## GaS monolayer on a polar single-layer CuGaP2Se6 substrate, commensurate √3×√3 on 1×1 cells, rotated by 30°, strain applied to the polar layer, as its dipole turns from pointing away from GaS to pointing at it
r2SCAN+rVV10 results
remark: not checked against measurements
energy change per unit area: -0.96 meV/Å²
shift of the electrostatic potential in the vacuum above relative to that in the vacuum below: 0.679 V
conduction-band offset shift Δ[Ec(GaS) − Ec(polar layer)]: -0.380 eV
relative electrostatic potential shift ΔV_avg (GaS atomic-site average minus polar-layer atomic-site average): 0.316 V